Calculations on Ra2ScIrO6 (radium scandium iridium oxide) [No. 225] with r2SCAN meta-GGA yield an Ir spin moment magnitude (with SOC) of 0.73 μ_B and a total spin moment M_spin with spin–orbit coupling (SOC) of 1.82 μB per formula unit.
Calculations on TlPuSn2Br8 (thallium plutonium tin bromide) [No. 10] with r2SCAN+rVV10 yield a Pu spin moment magnitude (with SOC) of 4.65 μ_B and a total spin moment M_spin with spin–orbit coupling (SOC) of 4.86 μB per formula unit.
Calculations on SrRuOsO6 [P312] with r2SCAN meta-GGA yield a Ru spin moment magnitude (with SOC) of 1.29 μ_B, an Os spin moment magnitude (with SOC) of 1.06 μ_B and a total spin moment M_spin with spin–orbit coupling (SOC) of 0.08 μB per formula unit.
With r2SCAN+U, we obtain for K4CaNp3O12 (potassium calcium neptunium oxide) [No. 229] a Np spin moment magnitude (with SOC) of 0.91 μ_B.
Calculations on Hf6MnCo5 intermetallic [No. 65] with r2SCAN meta-GGA yield a Hf spin moment magnitude (with SOC) of 0.17 μ_B, a Mn spin moment magnitude (with SOC) of 0.29 μ_B, a Co spin moment magnitude (with SOC) of 1.34 μ_B and a total spin moment M_spin with spin–orbit coupling (SOC) of 4.30 μB per formula unit.
Calculations on Hg2PaBr5 (mercury protactinium bromide) [No. 139] with r2SCAN+rVV10 yield a Pa spin moment magnitude (with SOC) of 0.29 μ_B.
Calculations on HfMn2Co9 [R-3m] with r2SCAN meta-GGA yield a Hf spin moment magnitude (with SOC) of 0.37 μ_B, a Mn spin moment magnitude (with SOC) of 3.80 μ_B and a total spin moment M_spin with spin–orbit coupling (SOC) of 22.56 μB per formula unit.
Calculations on Cs2Np2PuTe6 [C2/m] with r2SCAN+rVV10 yield a Np spin moment magnitude (with SOC) of 3.53 μ_B, a Pu spin moment magnitude (with SOC) of 4.59 μ_B and a total spin moment M_spin with spin–orbit coupling (SOC) of 11.66 μB per formula unit.
Calculations on L12 NiPt3 with r2SCAN meta-GGA yield a Ni spin moment magnitude (with SOC) of 1.03 μ_B.
With r2SCAN+U, we obtain for Ni2PuO6 (nickel plutonium oxide) [No. 58] a Ni spin moment magnitude (with SOC) of 1.42 μ_B, a Pu spin moment magnitude (with SOC) of 1.33 μ_B, an O spin moment magnitude (with SOC) of 0.11 μ_B and a total spin moment M_spin with spin–orbit coupling (SOC) of 3.96 μB per formula unit.
With r2SCAN+rVV10, we obtain for CsCuCrTe2Se [No. 11] a Cr spin moment magnitude (with SOC) of 2.97 μ_B and a total spin moment M_spin with spin–orbit coupling (SOC) of 2.74 μB per formula unit.
Calculations on CrSbSe [No. 14] with r2SCAN meta-GGA yield a Cr spin moment magnitude (with SOC) of 3.05 μ_B.